Calculated properties

Calculations on the sodium yttrium oxide NaYO2 in R-3m, no. 166 with DD-r²SCANH with spin-orbit coupling yield a DD-r2SCANH minimum direct gap minus fundamental gap of 0.00 eV.
Calculations on Cs4OCl2 in Cmmm, no. 65 with DD-r²SCANH with spin-orbit coupling yield a DD-r2SCANH minimum direct gap minus fundamental gap of 0.15 eV.
With DD-r²SCANH with spin-orbit coupling, we obtain for PtSiS in R3m, no. 160 a DD-r2SCANH minimum direct gap minus fundamental gap of 0.56 eV.
Calculations on MgMoO4 in P-1 with DD-r²SCANH with spin-orbit coupling yield a DD-r2SCANH minimum direct gap minus fundamental gap of 0.09 eV.